Computed values

Formula, Symmetry, System, Method, Remark, Interaction energy of the pair (negative for attraction) [eV]
MgCdZn4O5Cl, P1, closely spaced impurity pair, LDA, doubtful: it includes the strain energy of another functional's geometry, 0.748
Cd9TeSe8, Cm, closely spaced impurity pair, PBE, -, 0.004
Y7TiN8, Fmm2, close pair, CHGNet 0.3.0 (machine-learned potential), -, -0.053
NiPt7, Fmmm, closely spaced impurity pair, PET-OMat-S (machine-learned potential), -, 0.029
Sn2Re2AsS7, Cm, middle pair, rev-vdW-DF2, doubtful: it includes the strain energy of another functional's geometry, 0.181
GaAl6SiAs8, P1, closely spaced impurity pair, PBE+D3(BJ), doubtful: it includes the strain energy of another functional's geometry, -0.131
AgCu7PbN3, Cm, closely spaced impurity pair, PBEsol, "doubtful: the cells may differ in a second way, such as a distortion that only some of them made, so their differences needn't come from the stated change", -1.331
Hf12As2S19Se3, P1, closely spaced impurity pair, r2SCAN+D3(BJ), -, -1.147
Y4Sc2In2SN7, I4mm, middle pair, AM05, doubtful: it includes the strain energy of another functional's geometry, 1.002
Ge15P, Fmm2, middle pair, AM05, doubtful: it includes the strain energy of another functional's geometry, -0.028
Ga7HgAs8, P-4m2, pair in the far arrangement, PBE+D4, doubtful, 0.153
Ca8SCl15, Cm, closely spaced impurity pair, LDA, doubtful: it includes the strain energy of another functional's geometry, -2.378
In2Si25C27, Imm2, closely spaced impurity pair, SevenNet-l3i5 (machine-learned potential), -, 0.399
In7Sb7S7P2Te12, P1, middle pair, rVV10, "doubtful: the cells may differ in a second way, such as a distortion that only some of them made, so their differences needn't come from the stated change", 0.175
Ca6Cu3Al19Sn2, Cmm2, middle pair, r2SCAN, doubtful: it includes the strain energy of another functional's geometry, 0.025
CoRu7Ge4Si4, P1, close pair, PBE, doubtful: the reference from which the result counts may be unsound, -0.090